Within PBE+D3(BJ), N_O (site 1 of 3) in InAlO3 (space group R3m, rhombohedral) (dopant: N, 16.7%) is found to have a net spin moment of the cell of 1 μB and a largest spin moment on one atom of 0.592 μB. the (001) ordered Hf0.5Ti0.5O2 surface (space group P2/c, monoclinic) (d_slab = 5.1 Å) was studied in DFT (PBEsol), where its electron affinity equals 3.17 eV. Within AM05, neutral Vac_Cd in zinc-blende cadmium sulphide (space group F-43m, cubic) (S-rich environment, 32 atoms per supercell) is found to have a defect formation energy of 2.73 eV. Within hybrid DFT (HSE06), the (001) rutile-type vanadium(II) fluoride surface (d_slab = 8.1 Å) is found to have a largest spin moment on one atom of 2.731 μB. Within revPBE, As substituting for Si (site 3 of 3) in Ge3Si (space group P3m1) (1 in 9) (remark: doubtful) is found to have a net spin moment of the cell of 0.333 μB and a largest spin moment on one atom of 0.045 μB. the (100) tantalum diphosphide surface (space group C2/m, monoclinic) (d_slab = 11.6 Å) was studied in DFT (PBEsol), where its mean distance to the nearest neighbour equals 2.411 Å, its distance between the film's outermost nuclei equals 9.942 Å and its shortest distance between two atoms equals 2.206 Å. Within DFT (PBEsol), the (010) In3GaP2As2 surface (space group Cm, monoclinic) (d_slab = 4.2 Å) is found to have an electron affinity of 3.66 eV. Within DFT (r2SCAN), neutral Fe_i in AgFeGa4Se8 (space group C2, monoclinic) (calculated in a cell of 28 atoms) is found to have a density of states within about 0.4 eV of the Fermi level of 0.085 states/eV per atom, a spin polarisation near the Fermi level of -71.23 %, a net spin moment of the cell of 12 μB and a largest spin moment on one atom of 3.293 μB. Within HSEsol, HfSnSi2O8 (space group Cmm2, orthorhombic) is found to have a theoretical band gap of 4.17 eV. MgGe5O6 (space group Pmm2, orthorhombic) was studied in HSEsol, where its theoretical band gap equals 1.20 eV. An ultrathin sheet of ordered NbS1.5Te0.5 (space group Pmn21, orthorhombic) (layer count 4) was studied in PBE+D3(BJ), where its cleavage energy equals 0.58 J/m2. A neutral O interstitial in beta-Y2Si2O7 (space group C2/m) (33-atom cell, from the pure elements) was studied in revPBE (remark: doubtful: it includes the strain energy of another functional's geometry), where its defect formation energy equals 1.66 eV. Within DFT (PBE), YScInAlO6 (space group R3) is found to have a volume of 12.0 Å³/atom. Within DFT (PBE), neutral Pt_Ti in TiPtSi (space group Pnma, orthorhombic) (24-site supercell, all Δμ = 0 relative to the elemental phases) is found to have a defect formation energy of 1.85 eV. Ga_Zn (site 1 of 3) in γ-Co2Zn11 (sublattice concentration 1/22) was studied in DFT (PBEsol) (remark: doubtful), where its density of states within about 0.4 eV of the Fermi level equals 0.360 states/eV per atom. Within LAK, Au2PTe3I2 (space group Pm) (under -1% of biaxial strain in the (001) plane (on the ordered crystal's own axes)) is found to have a density of states within about 0.4 eV of the Fermi level of 0.334 states/eV per atom. Within DFT (PBE), neutral Cu_i in ordered WS1.5Te0.5 (space group P3m1, trigonal) (24-site supercell, all Δμ = 0 relative to the elemental phases) (remark: doubtful: it includes the strain energy of another functional's geometry) is found to have a defect formation energy of 2.52 eV. the (11-20) ordered AlP0.5As0.5 surface (space group R3m, rhombohedral) (d_slab = 9.9 Å) was studied in HSE03, where its theoretical smallest direct gap equals 1.669 eV. Within r2SCAN+D3(BJ), a sheet of BaSnF4 (space group P4/nmm) (2 layers) is found to have a theoretical band gap of 3.81 eV. Within DFT (PBE), the (001) perovskite lanthanum scandate surface (d_slab = 11.3 Å) is found to have an ionization energy of 5.32 eV. Ge2BiSbTe5 (space group Cm, monoclinic) was studied in PET-OMat-S (machine-learned potential), where its lowest optical phonon at the zone centre (negative if imaginary) equals -66.40 cm⁻¹. the (001) lithium scandate surface (space group P41212, tetragonal) (d_slab = 9.9 Å) was studied in hybrid DFT (HSE06), where its theoretical band gap equals 4.60 eV. TaCoSb (space group F-43m) was studied in r2SCAN+rVV10, where its density of states within about 0.2 eV of the Fermi level equals 0.977 states/eV per atom and its mean Fermi velocity equals 3.102 10⁵ m/s. Ge_Si in AlB2-type yttrium disilicide (dopant: Ge, 12.5%) was studied in DFT (PBEsol), where its density of states within about 0.4 eV of the Fermi level equals 0.516 states/eV per atom.